DFT results

Formula, System, Method, Remark, Total magnetic moment per cell [Bohr magnetons], Highest spin moment of any atom [Bohr magnetons]
1T-platinum(IV) sulfide, "Bi_S, substitution level 1/18", r2SCAN+D3(BJ), doubtful, 0.407, 0.058